Computed values

Q: What does r2SCAN+rVV10 give for a short-circuited Pt(111)/Hf₀.₅Zr₀.₅O₂(111)/Pt(111) capacitor with the film in the ferroelectric Pca2_1 phase (6 cation planes thick, ordered alloy, fcc Pt strained to fit the film, abrupt single-domain model, polarization counted from cubic fluorite, with 1/2 N added for each outermost cation at its top interface, polarized away from the top interface) (remark: the same calculation in HSE06 missed its lab check; an electrode reconstructed)?
A: The φBn at the interface where P points from the electrode into the film is 2.84 eV, the electron barrier height for polarization directed toward the interface is 2.41 eV, the p-type Schottky barrier with polarisation pointing away from the interface is 1.71 eV and the hole barrier Φh at the interface with positive bound polarization charge is 2.14 eV.